{"compound": "(001)-oriented Ti4Pd surface", "space_group": "I4/mmm, no. 139", "system": "8.5 Å slab", "method": "r2SCAN", "work function Φ [eV]": 3.43}
{"compound": "(001)-oriented PoSe3 surface", "space_group": "Im-3m, no. 229", "system": "11.7 Å slab", "method": "r2SCAN", "remark": "doubtful: the k-mesh, or the interpolation on it, may be too coarse", "work function Φ [eV]": 5.11}
{"compound": "Nb5AlSn2", "space_group": "I4/mcm", "system": "(101) surface, 4.6 Å film", "method": "HSE06", "work function Φ [eV]": 4.07}
{"compound": "BaPtIn3", "space_group": "P4/nmm", "system": "(100) surface, 9.6 Å film", "method": "r2SCAN", "work function Φ [eV]": 3.61}
{"compound": "LaIn", "system": "film, in (110) orientation,, thickness ≈ 14 Å, Ag substituted for the outermost In", "method": "PBEsol", "work function Φ [eV]": 3.06}
{"compound": "Pd8Au3", "system": "film, in (100) orientation,, thickness ≈ 8 Å, indexed as {510} in the underlying cubic cell, Pt substituted for the outermost Pd", "method": "OFR2", "work function Φ [eV]": 5.19}
{"compound": "(100)-oriented BaAu3Ge surface", "space_group": "I4mm, no. 107", "system": "11.9 Å slab", "method": "r2SCAN", "work function Φ [eV]": 3.75}
{"compound": "(10-10)-oriented Y3Pd2Sn3 surface", "space_group": "P-62m, no. 189", "system": "13.1 Å slab", "method": "PBEsol", "work function Φ [eV]": 3.58}
{"compound": "(100)-oriented Pd7BiTe2 surface", "space_group": "I4/mmm, no. 139", "system": "8.7 Å slab", "method": "MS-PBEl", "work function Φ [eV]": 4.42}
{"compound": "AlB2-type MgB2", "space_group": "P6/mmm", "system": "(10-11) surface, 12.7 Å film", "method": "LDA", "work function Φ [eV]": 3.86}
{"compound": "(10-10)-oriented V2W7 surface", "space_group": "P-3m1, no. 164", "system": "3.8 Å slab", "method": "r2SCAN", "work function Φ [eV]": 4.31}
{"compound": "CdZn2Se3", "system": "V(Zn)^0 center in a sheet, simulation box of 36 atoms", "method": "HSE06", "remark": "doubtful", "work function Φ [eV]": 6.56}